crystal; space group; functional; enthalpy of formation [eV/atom]
Mn3FeRh4PdHg3; Pmm2; r2SCAN; -0.27
thallium lutetium fluoride TlLuF6; R-3, no. 148; r2SCAN; -3.13